When a W<sub>Si</sub> center in zinc-blende Si<sub>0.5</sub>Ge<sub>0.5</sub> (atomically ordered alloy, global-minimum geometry for each charge state q) is calculated with HSE06 hybrid DFT (remark: the same atoms are lower as another defect; the spin is unsure; a charge isn't stable at this strain; not checked against measurements), the strain-induced change in formation energy of the defect in charge state -1 with the Fermi level at the valence band maximum, most favourable orientation, (001) biaxial strain of -2% is -74 meV and the strain-induced change in formation energy of the defect in charge state -1 with the Fermi level at the valence band maximum, most favourable orientation, (001) biaxial strain of +2% is -321 meV.